Simulation summary

formula & space group & system & method & remark & highest-frequency Γ mode without LO–TO splitting [cm^-1] \\
\hline
ordered Cs0.25Rb0.25Li0.5Br0.25Cl0.75 & Cm & - & DFT-r2SCAN & without LO-TO splitting & 361 \\
CsKRb2Na4Te4 & I4mm & - & DFT-r2SCAN & without LO-TO splitting & 189 \\
LiTaPtZn & F-43m & - & DFT-PBEsol & without LO-TO splitting & 424 \\
ordered AlP0.5As0.5 & R-3m & biaxial ε_∥ = +2.4%, (0001) plane & DFT-r2SCAN & without LO-TO splitting & 346 \\
ordered Sr0.5Ca0.5IrFeGe2 & C222 & - & PET-OMat-S (machine-learned potential) & without LO-TO splitting & 270 \\
RuPt2AgAl2 & P-4m2 & - & PET-MAD-S 1.6 (machine-learned potential) & without LO-TO splitting & 326 \\
MnAl5 & P-62m & biaxial ε_∥ = +0.5%, (0001) plane & PET-OMat-S (machine-learned potential) & without LO-TO splitting & 410 \\
GaNbO4 & I-4 & - & DFT-r2SCAN & without LO-TO splitting & 1030 \\